Computed values

Within r²SCAN+U+rVV10, monoclinic GeWO5 (P2/c, no. 13) is found to have a ρ_calc of 6.67 g cm⁻³.
monoclinic Ce2AlN3 (C2/c, no. 15) was studied in r2SCAN, where its ρ_calc equals 6.60 g cm⁻³, its energy above the convex hull of competing phases equals 95 meV atom⁻¹ and its atomization energy per atom equals 5.90 eV/atom.
orthorhombic CsY30N30 (Fmmm, no. 69) was studied in PBEsol, where its ρ_calc equals 5.34 g cm⁻³, its energy above the convex hull of competing phases equals 73 meV atom⁻¹ and its electronic density of states at the Fermi level N(E_F) equals 0.07 per eV per atom.
trigonal AgMg4GaS6 (P3, no. 143) was studied in r2SCAN, where its ρ_calc equals 2.89 g cm⁻³, its energy above the convex hull of competing phases equals 24 meV atom⁻¹ and its atomization energy per atom equals 3.83 eV/atom.
hexagonal Zr5Al3C (P63/mcm, no. 193) was studied in r2SCAN, where its ρ_calc equals 5.41 g cm⁻³, its energy above the convex hull of competing phases equals 61 meV atom⁻¹, its atomization energy per atom equals 5.77 eV/atom and its electronic density of states at the Fermi level N(E_F) equals 0.67 per eV per atom.
Within r2SCAN, Li3SbTe3 (Pna21) is found to have a ρ_calc of 4.34 g cm⁻³, an energy above the convex hull of competing phases of 42 meV atom⁻¹ and an atomization energy per atom of 2.78 eV/atom.
Within r2SCAN, CsTi2Ir8Sb2 (P4/mmm) is found to have a ρ_calc of 13.35 g cm⁻³, an energy above the convex hull of competing phases of 67 meV atom⁻¹, an atomization energy per atom of 6.11 eV/atom and an electronic density of states at the Fermi level N(E_F) of 0.44 per eV per atom.
Within r2SCAN, monoclinic ordered GeSe1.5S0.5 (P2, no. 3) is found to have a ρ_calc of 4.32 g cm⁻³, an energy above the convex hull of competing phases of 26 meV atom⁻¹ and an atomization energy per atom of 3.35 eV/atom.
orthorhombic Ge2AsTe3 (Immm, no. 71) was studied in r²SCAN+rVV10, where its ρ_calc equals 6.52 g cm⁻³, its energy above the convex hull of competing phases equals 109 meV atom⁻¹, its atomization energy per atom equals 3.06 eV/atom and its electronic density of states at the Fermi level N(E_F) equals 0.46 per eV per atom.
Within r2SCAN, Ca13Al14 (C2/m) is found to have a ρ_calc of 2.14 g cm⁻³, an energy above the convex hull of competing phases of 2 meV atom⁻¹, an atomization energy per atom of 3.16 eV/atom and an electronic density of states at the Fermi level N(E_F) of 0.50 per eV per atom.
Within r2SCAN, trigonal InGa2F9 (P-3c1, no. 165) is found to have a ρ_calc of 4.73 g cm⁻³ and an atomization energy per atom of 4.20 eV/atom.
tetragonal niobium monoarsenide (NbAs) (P4/nmm, no. 129) was studied in r2SCAN, where its ρ_calc equals 7.97 g cm⁻³, its atomization energy per atom equals 5.27 eV/atom and its electronic density of states at the Fermi level N(E_F) equals 0.403 per eV per atom. Measurements on NbAs (tetragonal, I41md) find a density of 7.93 g/cm³.
hexagonal KHg2 (P6/mmm, no. 191) was studied in r2SCAN, where its ρ_calc equals 7.85 g cm⁻³, its energy above the convex hull of competing phases equals 14 meV atom⁻¹, its atomization energy per atom equals 0.88 eV/atom and its electronic density of states at the Fermi level N(E_F) equals 0.51 per eV per atom. In experiments on KHg2 (α, KHg2 type, orthorhombic, Imma), the density is 7.95 g/cm³.
Within r²SCAN+rVV10, tetragonal Cs2SiAs2 (P42/mcm, no. 132) is found to have a ρ_calc of 4.21 g cm⁻³, an energy above the convex hull of competing phases of 47 meV atom⁻¹ and an atomization energy per atom of 3.08 eV/atom.
orthorhombic ordered GaTe0.5S0.5 (Pnnm, no. 58) was studied in optB86b-vdW, where its ρ_calc equals 4.74 g cm⁻³ and its energy above the convex hull of competing phases equals 35 meV atom⁻¹.
tetragonal NaGaTe2 (I4/mcm, no. 140) was studied in r²SCAN+rVV10, where its ρ_calc equals 5.10 g cm⁻³, its energy above the convex hull of competing phases equals -3 meV atom⁻¹ and its atomization energy per atom equals 3.00 eV/atom.
Within r2SCAN, rhombohedral calcium monoselenide (CaSe) (R-3m, no. 166) is found to have a ρ_calc of 3.75 g cm⁻³, an energy above the convex hull of competing phases of 52 meV atom⁻¹ and an atomization energy per atom of 4.58 eV/atom. As measured, CaSe (Fm-3m) has a density of 3.8 g/cm³ and a cohesive energy of 776 kJ/mol (heats of formation).
Within r2SCAN, hexagonal BaTaO3 (P63/mmc, no. 194) is found to have a ρ_calc of 8.61 g cm⁻³, an energy above the convex hull of competing phases of 81 meV atom⁻¹, an atomization energy per atom of 6.81 eV/atom and an electronic density of states at the Fermi level N(E_F) of 0.20 per eV per atom.
Within r²SCAN+rVV10, orthorhombic LuAcS3 (Pnma, no. 62) is found to have a ρ_calc of 7.00 g cm⁻³, an energy above the convex hull of competing phases of 19 meV atom⁻¹ and an atomization energy per atom of 6.01 eV/atom.
Within r2SCAN, monoclinic BeCN2 (P21/c, no. 14) is found to have a ρ_calc of 2.70 g cm⁻³, an energy above the convex hull of competing phases of -80 meV atom⁻¹ and an atomization energy per atom of 5.84 eV/atom.
Fe3Pd (P4/nmm) was studied in r2SCAN, where its ρ_calc equals 8.87 g cm⁻³, its energy above the convex hull of competing phases equals 25 meV atom⁻¹, its atomization energy per atom equals 4.57 eV/atom and its electronic density of states at the Fermi level N(E_F) equals 0.69 per eV per atom.
Within r2SCAN, monoclinic Na3Y4CuSe2S6 (Cm, no. 8) is found to have a ρ_calc of 3.77 g cm⁻³ and an atomization energy per atom of 4.83 eV/atom.
Within r2SCAN, orthorhombic Li2CdSiO4 (Pmn21, no. 31) is found to have a ρ_calc of 4.15 g cm⁻³ and an atomization energy per atom of 4.92 eV/atom.
monoclinic KMgTeCl (P21/c, no. 14) was studied in r²SCAN+rVV10, where its ρ_calc equals 3.15 g cm⁻³, its energy above the convex hull of competing phases equals 11 meV atom⁻¹ and its atomization energy per atom equals 3.28 eV/atom.